Simulation summary

Ni2GeF8 (C2/m, #12); DFT-HSE06; high-frequency dielectric constant ε_∞ 2.33; index of refraction (n) 1.53; refractive index anisotropy (Δn) 0.012; below-bandgap Fresnel reflectance 0.044; electronic polarizability volume 9.00 Å³ per formula unit
CaCTeO5 (Pbca, #61); DFT-r2SCAN; largest phonon frequency in the Brillouin zone 1559 1/cm; phonon band center 469 1/cm; Debye temperature from the mean phonon frequency 899 K; maximum phonon gap 273 1/cm; E_ZPE 87.2 meV per atom; specific isochoric heat capacity c_v at T = 298 K 0.527 J g⁻¹ K⁻¹
double perovskite LiLa2TaO6, hole-type charge carriers; HSE06 + spin-orbit coupling; Seebeck coefficient (1e+18 cm⁻³ doping, 600 K) 833 μV/K; Seebeck coefficient (1e+19 cm⁻³ doping, 600 K) 635 μV/K; Seebeck coefficient (1e+20 cm⁻³ doping, 600 K) 436 μV/K; Seebeck coefficient (1e+21 cm⁻³ doping, 600 K) 238 μV/K
Be3Al2Si6O18 (P6/mcc); DFT-r2SCAN; formation energy relative to the convex hull 0.0 meV per atom; energy of cohesion 6.44 eV atom⁻¹; calculated density 2.63 g cm⁻³ [expt.: density = 2.66 g/cm³ (beryl)]
Ba2SiSe3S (P2_1/m, #11); r2SCAN and r2SCAN+rVV10; wavenumber of the highest-lying longitudinal polar phonon 528 1/cm
HgCd3S4 (Pmn2_1, #31); r2SCAN+rVV10; mean on-site force constant Φ_ii of Hg 71 N/m; mean on-site force constant Φ_ii of Cd 97 N/m; mean on-site force constant Φ_ii of S 125 N/m
BaP (P-62m, #189); r2SCAN+rVV10 and r2SCAN (remark: signs depend on the cell's orientation); piezoelectric tensor component e11 -0.11 C/m²
calcium tungstate (I4_1/a, #88); DFT-r2SCAN; vib. free energy (50 K) 69 meV per atom; vib. free energy (100 K) 68 meV per atom; vib. free energy (200 K) 57 meV per atom; vib. free energy (298 K) 39 meV per atom; vib. free energy (600 K) -52 meV per atom; vib. free energy (1000 K) -226 meV per atom